Calculated properties

According to r2SCAN meta-GGA, an extra Fe atom in amorphous Si3N4 (charge +1, mean over cells' lowest sites) (remark: this method missed its lab check; a learned potential made the glass; the guest binds to a flaw of the glass in some cells) has a nearest-neighbour distance from Fe of 2.00 angstrom. At the r2SCAN meta-GGA level, substitutional Fe on the Ga site at the As core of the Lomer edge dislocation in GaAs (F-43m) (Burgers vector 1/2⟨110⟩, line along ⟨110⟩, glide plane (001), core structure: 5/7 ring, one defect per 16.0 Å of line) (remark: the crystal between the cell's cores is strongly sheared) shows a d_min(Fe–X) in bulk, X = any neighboring atom, charge state -1 of 2.42 angstrom, a Löwdin atomic charge on Fe in the bulk (q = -1) of 0.96 e and a m_Hirshfeld(Fe) in the bulk, q = -1 of 3.33 μ_B. According to DFT (PBEsol), Fe_Ag at the 1/2⟨110⟩ edge dislocation in Ag (Fm-3m) (Burgers vector 1/2⟨110⟩, line along ⟨112⟩, glide plane (111), one defect per 9.9 Å of line) has a dNN(Fe) in the bulk of 2.82 angstrom, a Löwdin partial charge of Fe in bulk material of 0.31 e and a local magnetic moment of Fe in the bulk host (Hirshfeld partitioning) of 3.00 μ_B.